* BaHgAsH in No. 129, -1% (001) biaxial strain: PBEsol lattice constant a 4.484 Å, lattice constant c 8.595 Å, density 7.952 g/cm³, mean distance to the nearest neighbour 2.712 Å, shortest distance from H to its first shell of neighbours 2.612 Å, longest distance from H to its first shell of neighbours 2.612 Å
* 2H-tungsten diselenide in No. 194, at 4.5 GPa: r2SCAN+D3(BJ) lattice constant a 3.256 Å, lattice constant c 12.48 Å, density 9.906 g/cm³, mean distance to the nearest neighbour 2.515 Å, shortest distance from Se to its first shell of neighbours 2.515 Å, longest distance from Se to its first shell of neighbours 2.515 Å; vs experimental value: WSe2 (P63/mmc) at ambient pressure: a = 3.3 Å; WSe2 (hexagonal, P63/mmc) at ambient pressure: density 9.2 g/cm³ (298 K)